H2 adsorbed on amorphous Al2O3 with 7.2 F per nm², coverage 0.90 per nm², intact by r²SCAN+rVV10 (remark: one small patch, and a learned potential made the glass; the surface is metastable, as it has a lower form) → d_min(H_ads···Al_surf), nonbonded 2.26 Å, largest change in d(H–H) from the free to the adsorbed molecule 0.010 Å